First-principles data

DFT (r2SCAN) predicts that Os1 P1 Sb1 [Pmn21] has a directional harmonic mean hole mass ⟨1/mh*⟩⁻¹ of 0.847 mₑ, an isotropic shear modulus μ (Hill approximation) of 122.7 GPa, a Young's modulus (Voigt–Reuss–Hill average) of 298.0 GPa, a VRH Poisson's ratio of 0.215 and a polycrystalline longitudinal sound velocity of 5.671 km/s. evGW@r2SCAN gives Se1 Sn1 Te1 [I212121] a calculated energy gap of 2.36 eV. DFT (r2SCAN) gives Fe2 S2 Se1 Te1 [Pm] (P = 12 GPa) a cell parameter a of 4.671 angstrom, a b-axis lattice constant of 3.475 angstrom, a lattice parameter c of 5.597 angstrom, a ρ_calc of 7.008 g/cm3, a nearest-neighbor distance averaged over all atoms of 2.259 angstrom and a shortest Se–neighbor distance in the first coordination shell of 2.276 angstrom. LAK gives Bi1 Cs1 O5 Sr2 [Immm] (in the unit cell of RbSr2BiO5) (remark: doubtful) a directional harmonic mean hole mass ⟨1/mh*⟩⁻¹ of 2.710 mₑ. DFT (r2SCAN) predicts that Bi1 In1 Zr4 [Cmmm] (+2% (100) biaxial strain) has an atomic volume of 23.6 Å³ per atom. LAK predicts that Au6 In1 Sn1 [P-6m2] (remark: doubtful: it includes the strain energy of another functional's geometry) has an E_f of 0.03 eV/atom. PBEsol+D3(BJ) gives Cu1 In2 Na1 Se2 Te2 [C2] a calculated energy gap of 0.27 eV. hybrid DFT (HSE06) predicts that Al1 F6 La1 [Fm-3m] ([110] axis strained uniaxially by +1%) has an effective mass of electrons of 0.63 mₑ. DFT (r2SCAN) predicts that H6 Mn1 Rb3 [Fm-3m] has a net magnetic moment μ of 0.20 μB/atom. SG4 gives Cu1 Te2 Ti6 [P-62m] an E_f of -0.43 eV/atom. DFT (r2SCAN) gives La3 O3 Te1 [R-3] an E_f of -3.18 eV/atom. MS1 gives Co1 Ir2 W1 [I4/mmm] (+−+− spin arrangement) (remark: doubtful) an energy relative to the state initialized with parallel spins of 154.4 meV per Co atom.